DFT results

Q: What does PBEsol give for MgHg3S4 (P-43m)?
A: The bulk modulus is 59 GPa.